{"formula": "Sm8Sb3O8", "sg": "C2/m", "xc": "DFT (r2SCAN)", "remark": "4f levels left out", "calculated bandgap energy [eV]": 0.0}